| compound | symmetry | system | theory | remark | result | measured |
|---|---|---|---|---|---|---|
| Ba2SrCaTe4 | Cmmm | - | PBEsol+D3(BJ) | - | average volume per atom 36.6 Å^3/atom | - |
| CsCl-type titanium aluminide | - | - | PBEsol+DMFT | - | calculated electronic band gap 0.00 eV | TiAl (phase not stated): band gap = 0 eV (metallic, no gap) |
| tetragonal InGaAl2N4 | P-42m | (001) biaxial strain, ε = +2% | vdW-DF | - | elastic strain energy 5.870 meV/atom; mean in-plane normal stress in the tension-positive convention 3.681 GPa | - |
| Hf2Ti2CN3 | Pmm2 | - | PBEsol | - | bulk modulus K 274 GPa | - |
| tetragonal W2IrRh | P4/mmm | - | PBEsol | - | θD from elastic constants 428.3 K | - |
| rhombohedral ScTl2InCl6 | R3 | -1.5% axial strain in the [1-100] direction | HSE06 | - | calculated electronic band gap 3.64 eV | - |
| monoclinic Ag3Tl2BiO6 | C2/m | - | BLYP | - | conduction-band effective mass 1.17 m₀ | - |
| rhombohedral KLu2NbO6 | R3 | - | MACE-MPA-0 (machine-learned potential) | - | ΔHf -3.16 eV atom⁻¹ | - |
| monoclinic Ag2CdSiSe2Te2 | C2 | - | HSE06 | - | avg. distance from Ag to its 4 NNs 2.728 Å | - |
| tetragonal magnesium selenide | P42/mnm | - | r2SCAN | - | frequency of the lowest Γ-point optical mode (negative values denote imaginary frequencies) 13.79 1/cm; average κL at 300 K 10.31 W m⁻¹ K⁻¹; κL (⊥ c, 300 K) 9.264 W m⁻¹ K⁻¹; κph ∥ c at 300 K 12.41 W m⁻¹ K⁻¹; average lattice thermal conductivity of the isotopically pure crystal at 300 K 10.82 W m⁻¹ K⁻¹ | - |
| tetragonal HfTaIn4 | P4/mmm | (001) biaxial strain, ε = +1% | MACE-MPA-0 (machine-learned potential) | without LO-TO splitting | highest optical phonon frequency at Γ 169 1/cm | - |
| orthorhombic TaNb2Au6Ga3 | Cmmm | - | PBEsol | - | ΔHf -0.15 eV atom⁻¹ | - |